DFT results

r²SCAN predicts that GdCoAl4 [Cmcm] has a shear elastic modulus of 67 GPa and a modulus of elasticity in tension of 163 GPa.

r²SCAN predicts that TaTc [Pm-3m] has a magnetic moment of 0.0 μB per atom.